Computed values

rock-salt HfN (Fm-3m) (-1.2% uniaxial strain along [111]) was studied in DFT-PBEsol, where its density of states within about 0.2 eV of the Fermi level equals 0.292 states/eV per atom, its mean Fermi velocity equals 11.10 10⁵ m/s, its energy relative to the unstrained cell equals 1.856 meV/atom and its uniaxial stress, positive in tension equals -4.226 GPa. Within DFT-PBEsol, Mg6AlIn (P4/mmm) is found to have a bulk modulus of 45 GPa. Within DFT-r2SCAN, Sr2CaO3 (P-3m1) is found to have a formation energy of -3.07 eV/atom. Within DFT-r2SCAN, InAlPAs (Pmc21) (remark: without LO-TO splitting) is found to have a highest zone-center phonon frequency of 401 cm-1.